Calculated properties

[DFT-HSE06] CuFeSb [R3m, #160], (11-20) surface plane, 6.1 Å film: computed energy band gap = 0.00 eV
[DFT (LDA)] SbS2, ultrathin sheet: E_vac − E_VBM = 5.04 eV